DFT results

[r²SCAN+rVV10] Ba2Al2Bi3 (C2/m): single-crystal elastic constant C11 = 55.0 GPa, single-crystal elastic constant C12 = 13.5 GPa, single-crystal elastic constant C13 = 15.2 GPa, single-crystal elastic constant C22 = 48.1 GPa, single-crystal elastic constant C23 = 34.5 GPa, single-crystal elastic constant C33 = 51.0 GPa
[r2SCAN] Ca2Mg3Ga (Cm): hyperbolic bandwidth = 0.00 eV, average interband ε₂ between 800 and 2500 nm = 53
[r²SCAN+rVV10] PtAuBi4 (P21/c): DOS(EF) = 0.50 per eV per atom
[r2SCAN] BaIr2Ga2 (Fddd): average atomic basin volume of barium from Bader analysis = 25.4 Å³, average atomic basin volume of iridium from Bader analysis = 25.1 Å³, average atomic basin volume of gallium from Bader analysis = 16.1 Å³
[r²SCAN+rVV10 shifted to the HSE06 gap] Cs2AgAlAs2 (Ibam): refractive index in the long-wavelength limit = 2.82, clamped-ion dielectric permittivity ε(∞) = 7.94, optical constant n at 589 nm = 3.37, long-wavelength refractive-index anisotropy = 0.233, optical birefringence at 589 nm = 0.524, E_onset (direct absorption, α = 1/μm) = 2.01 eV
[r2SCAN] TiCoNiSi (F-43m): interband part of Im ε(ω) at a photon energy of 0.5 eV = 41, interband part of Im ε(ω) at a photon energy of 0.75 eV = 45, interband part of Im ε(ω) at a photon energy of 1 eV = 53, interband part of Im ε(ω) at a photon energy of 1.25 eV = 24, interband part of Im ε(ω) at a photon energy of 1.5 eV = 18, interband part of Im ε(ω) at a photon energy of 2 eV = 11
[r2SCAN] Li2Y2PaS6 (C2/m): hole effective mass mh* at 10° to the [10−1] axis = 22 m0, hole effective mass mh* at 13° to the [101] axis = 50 m0
[r2SCAN] YCoAl2 (Cmmm): total magnetic moment per atom = 0.00 μB per atom
[r2SCAN] ScRuB4 (Cmmm): shortest B–B bond length = 1.69 angstrom, shortest Ru–B bond length = 2.21 angstrom, shortest Sc–B bond length = 2.55 angstrom
[r2SCAN] BaCu2SiSeS3 (P1): number of electrons in occupied 5p states per Ba atom = 6.0, occupied Ba 5p band centre relative to the VBM = -13.11 eV, number of electrons in occupied 3d states per Cu atom = 9.8, occupied Cu 3d band centre relative to the VBM = -1.72 eV, number of electrons in occupied 3p states per Si atom = 2.2, number of electrons in occupied 4p states per Se atom = 4.9
[r²SCAN+rVV10] Zn2SiTe4 (I-42m): atomic volume = 29.8 Å^3/atom
[r²SCAN+rVV10] C12H12Cl2CuN8O8 (C2/m): opposite-spin valence band edge below the VBM = 0.01 eV, opposite-spin conduction band edge above the CBM = 2.02 eV
[r2SCAN] Ba2Sr13 (P-1): number of electrons in occupied 5p states per Ba atom = 6.0, centre of gravity of the occupied Ba 5p states with respect to the Fermi energy = -14.60 eV
[r2SCAN] TiNbGe2Sb2 (P4mm): bare plasma frequency ωpl = 2.88 eV, vF,rms = 4.25 ×10⁵ m/s, ρλ = 26.4 ×10⁻¹⁶ Ω m², lowest plasma frequency ωp = 1.50 eV, ħω_p (max) = 3.37 eV, resistivity scaling figure of merit ρλ for the best axis = 19.7 ×10⁻¹⁶ Ω m²
[r2SCAN] Ti3NbSn2 (P-3m1): single-crystal elastic constant C11 = 209 GPa, single-crystal elastic constant C12 = 99.8 GPa, single-crystal elastic constant C13 = 75.0 GPa, single-crystal elastic constant C33 = 229 GPa, single-crystal elastic constant C44 = 53.5 GPa, single-crystal elastic constant C14 = 11.8 GPa
[r2SCAN] ZrNiIrSn (F-43m): zirconium 4d density of states at the Fermi energy per eV per zirconium atom = 0.66, nickel 3d density of states at the Fermi energy per eV per nickel atom = 1.15, iridium 5d density of states at the Fermi energy per eV per iridium atom = 0.52, tin 5s density of states at the Fermi energy per eV per tin atom = 0.039, tin 5p density of states at the Fermi energy per eV per tin atom = 0.36